{"compound": "In4GaAl2N7", "space_group": "Cm", "system": "lead replacing indium (PbIn) (site 1 of 4), 1 of 8 replaced", "method": "HSE", "theoretical maximum gap around the Fermi energy [eV]": 1.063, "theoretical E_LUMO − E_HOMO [eV]": 0.000}